acid hydrolysis of the Ge–O bond in the SiGe cluster model Ge(SiH3)3-OH by aqueous H3O⁺, 3 additional explicit water molecules, 1 M etchant, associative mechanism | ωB97M-V/SMD//B3LYP-D4 (remark: this method missed its lab check) | gas-phase electronic part of the Gibbs energy barrier at 25 °C: -61.3 kJ/mol | continuum solvation part of the Gibbs energy barrier at 25 °C: 38.7 kJ/mol | zero-point part of the Gibbs energy barrier at 25 °C: 2.1 kJ/mol | thermal enthalpy part of the Gibbs energy barrier at 25 °C: -1.6 kJ/mol | entropic (-TΔS) part of the Gibbs energy barrier at 25 °C: 57.2 kJ/mol
wurtzite gallium mononitride, Be-Ca pair (BeGa–CaGa), charge -1, spin 1/2, about C1 symmetry, nucleus: Ga with 4 N at 1.92 to 1.96 Å, 1.96 Å from the atom with the most spin | HSE06 | net spin on the atom (in its Voronoi cell): -0.007 electrons | net s spin on the atom (in its PAW sphere): -0.005 electrons | net p spin on the atom (in its PAW sphere): -0.012 electrons | net d spin on the atom (in its PAW sphere): 0.008 electrons
hydroxylated α-Al2O3(0001) termination with 15.3 μ-OH/nm², Cl atom (in Cl4Si2; bonded to Si; accepting an H bond from O; one of 3 alike) of the adsorbed product of the step O-H* + O-Si(SiCl3)Cl2* → (O)2Si(SiCl3)Cl* + HCl (earlier: Si2Cl6 binds at O-H and loses Cl as HCl; SiCl3 = trichlorosilyl), coverage 0.73 × 10¹⁴ cm⁻² | PBEsol ΔSCF on r²SCAN+rVV10 geometries (remark: not checked against measurements; the product may have lower forms) | core-level Cl 2p3/2 binding-energy shift (relative to Cl bonded to Si in gaseous Si2Cl6): -2.08 eV
B1 magnesium monoxide, B-Ti pair (BMg–TiMg), charge +1, spin 1, about C1 symmetry, nucleus: Mg with 5 O at 2.01 to 2.10 Å, 3.05 Å from the atom with the most spin | DD-PBE0 on HSE06 geometries | quadrupole coupling eQVzz/h of ²⁵Mg: 8.09 MHz | net spin on the atom (in its Voronoi cell): 0.022 electrons
a-InZnO (In:Zn = 5:1), O atom (bonded to 2 In and 2 Zn; 3.59 Å from the defect) at an O vacancy (charge 0; the missing O was bonded to 2 In and 1 Zn; nearest metals In at 1.2 Å, In at 2.1 Å, Zn at 2.2 Å, Zn at 3.1 Å and In at 3.4 Å) | HSE06 on r²SCAN geometries (remark: such values missed their lab check; a learned potential made the glass) | quadrupole coupling C_Q of ¹⁷O: 2.68 MHz
H-terminated Ge(100)-(2×1) with one H per dimer atom, reaction Ge-H* + AlCl3 → Ge-AlCl2* + HCl (ligand exchange on a hydrogen-ended surface), periodic surface cell, 1.28 nm² | HSE06-D3(BJ)//r²SCAN+rVV10 (remark: not checked against measurements) | adsorption energy before reaction (negative if bound): -1.05 eV
Hf0.5Zr0.5O2:(Y,P) in the polar Pca2₁ phase, on 3.12% and 3.12% of cation sites respectively, zero stress, one Hf15Zr15YPO64 SQS supercell, coherent switching path through the t-phase | GGA-PBEsol (remark: not checked against measurements) | energy of the reversed state relative to the start, with the dopants left in place: -4.2 meV per formula unit | spontaneous polarization (half the charge switched along c): 43.0 μC/cm²
product complex of the gas-phase protolysis Ir(CH2CHCHCH2)Cp + HI → Ir(CH2CHCHCH2)I + CpH, singlet state | PBE0-D3(BJ)//ωB97X-D3(BJ) (remark: not checked against measurements) | enthalpy at 298 K relative to the separated reactants: -70.0 kJ/mol
reaction Ni(EtCp)2(g) + SiH3CH3(g) → NiSi(s) + 2 cyclo[C(CHCH3)CHCHCHCH](g) + 1/2 C2H4(g) + 3 H2(g) | ωB97M(2) with measured sublimation enthalpies and rev-vdW-DF2's formation energy of the solid (remark: the same calculation in ωB97M-V missed its lab check) | reaction enthalpy at 298 K: 2.19 eV
Al7ScN8 (Cm), Gd substitutional on Al (GdAl), ordered alloy, Wyckoff position 2a, coordinated by 4 N at an average distance of 1.91 Å | HSE06 (remark: this charge state isn't settled) | distance from the Gd atom to its nearest neighbour, N (charge +1): 2.18 Å | displacement of the Gd atom from the lattice site (charge +1): 0.14 Å | distance from the Gd atom to its nearest neighbour, N (charge 0): 2.21 Å | displacement of the Gd atom from the lattice site (charge 0): 0.04 Å
reaction 45/13 ZrAl3(s) + Al(CH3CH(CH2)CH3)3(g) → 37/13 Al4C3(s) + 45/13 ZrC(s) + 27/2 H2(g) | r²SCAN+rVV10//rev-vdW-DF2 (remark: this method missed its lab check, putting depositions too far uphill) | electronic reaction energy: 0.85 eV | reaction free energy with each gas at 1 bar (200 °C): -8.68 eV | reaction free energy with each gas at 1 bar (300 °C): -10.02 eV | reaction free energy with each gas at 1 bar (400 °C): -11.41 eV
gas-phase formation of SiI2(CH3)2 and AlH(CH3)2 from SiHI2CH3 and Al(CH3)3 via ligand exchange | ωB97X-D3(BJ) | Si-C distance (new bond in the first product): 1.85 Å | Si-C Mayer bond order (new bond in the first product): 1.18 | Hirshfeld charge on the Si in the first product: 0.30 e | Al-H distance (new bond in the second product): 1.59 Å | Al-H Mayer bond order (new bond in the second product): 0.94 | Hirshfeld charge on the Al in the second product: 0.55 e